Calculated properties

Within PBEsol, ordered In0.5Al0.5Bi [#38] is found to have a crystal density of 6.668 g/cc, a mean NN distance of 2.795 angstrom, an a-axis length of 9.256 angstrom, a unit cell dimension b of 9.243 angstrom and a unit cell dimension c of 13.04 angstrom.
C38H52N2O2 [P-1] was studied in HSE06+D3, where its crystal density equals 1.179 g/cc, its mean NN distance equals 1.126 angstrom, its a-axis length equals 6.183 angstrom, its unit cell dimension b equals 11.39 angstrom, its unit cell dimension c equals 11.64 angstrom and its average of the 2 shortest interatomic distances from the O site equals 1.363 angstrom.
Within r2SCAN, CoPt3Fe4 [#12] is found to have a crystal density of 13.39 g/cc, a mean NN distance of 2.604 angstrom, an a-axis length of 17.08 angstrom, a unit cell dimension b of 2.711 angstrom, a unit cell dimension c of 4.663 angstrom and a conventional unit cell angle β of 94.83 deg.
Within r2SCAN, Ti7Te [#225] is found to have a crystal density of 5.503 g/cc, a mean NN distance of 2.912 angstrom, an a-axis length of 8.235 angstrom and an average of the 12 shortest interatomic distances from the Ti site of 2.912 angstrom.
Within r2SCAN, HfPbSi2O8 [#143] is found to have a crystal density of 3.775 g/cc, a mean NN distance of 1.678 angstrom, an a-axis length of 5.508 angstrom, a unit cell dimension c of 9.541 angstrom and an average of the 4 shortest interatomic distances from the Pb site of 2.038 angstrom.
cubic CsPbBr3 (+1% uniaxial strain along [110]) was studied in r2SCAN, where its crystal density equals 4.574 g/cc, its mean NN distance equals 3.214 angstrom, its minimum first-shell coordination distance d_min of Cs equals 4.173 angstrom, its maximum first-shell Cs–neighbour separation r_max equals 4.245 angstrom and its average transverse strain equals -0.368 %. Measurements on unstrained CsPbBr3 (orthorhombic, Pnma) find a density of 4.86 g/cm³.
Within r2SCAN, Ti4AlN4 [#87] is found to have a crystal density of 4.930 g/cc, a mean NN distance of 2.027 angstrom, an a-axis length of 6.632 angstrom, a unit cell dimension c of 4.204 angstrom and an average of the 4 shortest interatomic distances from the Al site of 2.023 angstrom.
CdBiI [#11] was studied in rVV10, where its crystal density equals 6.755 g/cc, its mean NN distance equals 2.917 angstrom, its a-axis length equals 5.138 angstrom, its unit cell dimension b equals 4.534 angstrom, its unit cell dimension c equals 9.686 angstrom and its conventional unit cell angle β equals 102.4 deg.
Within PBEsol, Ba2ScMoO6 [Fm-3m] is found to have a crystal density of 6.333 g/cc, a mean NN distance of 2.158 angstrom, an a-axis length of 8.126 angstrom and an average of the 5 shortest interatomic distances from the Ba site of 2.874 angstrom.
Ag2HgSnTe4 [Pmm2] was studied in r2SCAN, where its crystal density equals 6.360 g/cc and its mean NN distance equals 2.768 angstrom.
Na2HgSiSe3Te [#8] was studied in PBEsol, where its crystal density equals 4.885 g/cc, its mean NN distance equals 2.512 angstrom, its a-axis length equals 8.179 angstrom, its unit cell dimension b equals 8.113 angstrom, its unit cell dimension c equals 6.981 angstrom and its conventional unit cell angle β equals 110.3 deg.
BiCrCl6 [#5] was studied in r2SCAN+rVV10, where its crystal density equals 3.700 g/cc, its mean NN distance equals 2.403 angstrom, its a-axis length equals 6.499 angstrom, its unit cell dimension b equals 11.31 angstrom, its unit cell dimension c equals 6.177 angstrom and its conventional unit cell angle β equals 110.6 deg.